Q: What does r2SCAN give for hexagonal calcium oxide (CaO) (P6₃/mmc, hexagonal)?
A: The distance to the next valence band is 0.87 eV.

Q: What does r2SCAN give for tetragonal Fe1 Nb4 Ni1 (P4/mcc, tetragonal)?
A: The formation energy is -0.06 eV/atom.

Task: estimate the r²SCAN+rVV10 result for orthorhombic Ba2 Ni1 S5 U1 (Cmc2₁, orthorhombic).
Answer: formation energy -1.82 eV/atom

Q: What does r²SCAN+rVV10 give for Cs3Bi3NpSe8 (R-3m)?
A: The magnetic moment is 0.00 μB/atom.